MoNi2Ru (P4/mmm) was studied in r²SCAN, where its energy of formation equals 0.1 eV per atom.
MgTiZnPt (F$\bar{4}$3m) was studied in HSE06 (remark: doubtful: it includes the strain energy of another functional's geometry), where its energy of formation equals -0.6 eV per atom.
NiAsSe (Pmn2$_1$) was studied in r²SCAN, where its energy of formation equals -0.3 eV per atom.
Within r²SCAN, NbPdS$_2$ (R$\bar{3}$m) is found to have an energy of formation of -0.9 eV per atom.